DFT results

At the ωB97X-D3(BJ) level, gaseous GaH3(AsH3)⁺ (doublet, cation of: (arsine)trihydridogallium) shows a smallest gallium–hydrogen internuclear separation (central atom to ligand) of 1.527 Å, a max. central atom-ligand distance d(Ga-H) of 1.653 Å, a Ga–As interatomic distance of 2.483 Å, a θ_min(As–Ga–H) of 104 °, a widest As–Ga–H angle of 115 ° and a smallest angle between two Ga–H bonds at the same Ga atom of 56 °.
At the ωB97X-D3(BJ) level, gaseous GaH3(PMe3)⁻ (doublet, in loosely held pieces, anion of: trihydrido(trimethylphosphine)gallium) (remark: the ion is at best metastable) shows a smallest Ga–H separation of 1.613 Å and a Ga–P interatomic distance of 4.860 Å.